Computed values

r2SCAN gives ThU3C4 (Cmmm) a volume of 16.4 Å³ per atom.
r2SCAN+rVV10 gives LiMnO4 (C2/m) a net magnetic moment of 0.00 μB per atom.
r2SCAN predicts that Mg2ZnN2 (P63/mmc) has a formation energy of -0.66 eV per atom.
r2SCAN gives I-Cu2WS4 (I-42m) a volume of 22.3 Å³ per atom.
r2SCAN gives TiW3 (Cmcm) a bulk modulus of 258 GPa.
LDA gives V6Ni16Si7 (Fm-3m) (compare: elements) a calculated band gap in LDA of 0.00 eV.
r2SCANh gives RaBe2As2 (I4/mmm) a calculated least direct gap of 1.22 eV, a calculated band gap with spin-orbit coupling of 0.90 eV, a density of 6.34 g/cm³ and an energy above competing phases of -75 meV/atom.
r2SCAN predicts that NaLaS2 (C2/m) has a formation energy of -2.10 eV per atom.
r2SCAN gives Co6Ni5Te2 (P4mm) (remark: the magnetic order is undecided) a largest atomic moment of 2.08 μB, a magnetisation of 0.93 T, a size of the spin polarisation at Fermi level of 37 % and a lead of parallel spins over the best other order of 1 meV per magnetic atom.
r2SCAN predicts that Ta2CSe (P-3m1) has a density of 11.60 g/cm³, an energy above competing phases of 45 meV/atom, a cohesive energy of 7.30 eV/atom and a states at Fermi level of 0.16 per eV per atom.
r2SCAN predicts that SrCu2Ge2(102) surface (I4/mmm) has a surface energy of 0.94 J/m².
r2SCAN predicts that Tl2Ba3O4 (R-3m) has a net magnetic moment of 0.00 μB per atom.
r2SCAN+rVV10 gives Ba3Ga2C12 (P-6m2) a volume of 14.7 Å³ per atom.
r2SCAN+U predicts that LaMn2AuTe2O12 (P-1) has a volume of 13.6 Å³ per atom.
r2SCAN gives PaTaC2(112) surface (Pnma) a surface energy of 2.45 J/m².
r2SCAN gives K2(NO2)(NO3) (Pmc21) a volume of 17.0 Å³ per atom.